DFT results

| Formula | Space group | Functional | Mean linear thermal expansivity at 300 K calculated with a machine-learned force field (MLFF) [×10⁻⁶ K⁻¹] | Linear thermal expansivity α averaged over 300–1000 K with a machine-learned force field [×10⁻⁶ K⁻¹] | Mean Grüneisen constant at 300 K using a machine-learned force field | Thermal pressure coefficient at 300 K from a machine-learning potential [MPa/K] | Lattice thermal expansion coefficient (1/a)(da/dT) at 300 K with an ML potential [×10⁻⁶ K⁻¹] | Linear thermal expansivity parallel to b at T = 300 K (machine-learned force field) [×10⁻⁶ K⁻¹] |
|---|---|---|---|---|---|---|---|---|
| Zr₃Ta₂Ir₃S | No. 193 | a learned potential, quasi-harmonic to first order, on a structure that the potential relaxed and DFT didn't | 7.2 | 7.4 | 1.99 | 4.48 | 6.1 | 6.1 |
| SmLuCuCoO₆ | No. 146 | a learned potential, quasi-harmonic to first order, on a structure that the potential relaxed and DFT didn't | 10.2 | 12.4 | 1.51 | 4.72 | 11.7 | 11.7 |